Calculated properties

Formula & Space group & System & Functional & Remark & Calculated direct gap E_g,dir [eV] & experiment \\
\hline
W3MoSe6Te2 & Pmm2 & +1% uniaxial deformation along [001] & HSE06@PBE & - & 1.390 & - \\
NaLuTi2O6 & Amm2 & under 2.5 GPa pressure & AM05 & - & 2.953 & - \\
Ag2H2OSe & Pm & +1.5% shear deformation between [010] and [100] & HSE06+D3(BJ) & doubtful: the step to a band edge, which was taken from another method's bands, may not hold here & 0.556 & - \\
ZrSnS3Se & P3m1 & -3.6% (0001) biaxial strain & DFT-r2SCAN & - & 1.350 & - \\
Na3WN3 & Cc & +0.5% (010) biaxial strain & DFT-PBEsol & - & 1.682 & - \\
InGa5SbAs5 & P3m1 & - & LAK & - & 0.367 & - \\
KBiGe2O6 & I-42m & fixed KBiHf2O6 cell & HSEsol & - & 1.106 & - \\
ordered ZnSe0.5Te0.5 & P3m1 & - & HSEsol & - & 1.406 & ZnSe0.5Te0.5 (alloy, F-43m): band gap 2.12 eV \\
KAgH2S2 & P-4m2 & at 8 GPa & DFT-PBEsol & - & 1.487 & - \\
antifluorite Rb2O & Fm-3m & - & r²SCAN+D3(BJ) & - & 2.567 & - \\
MgI2O6 & P2_1 & +2.25% shear deformation between [010] and [001] & DFT-PBE & - & 3.493 & - \\
Sb2Se2Te & R-3m & +1% biaxial strain in the (0001) plane & GW (G0W0@PBE) & - & 0.288 & - \\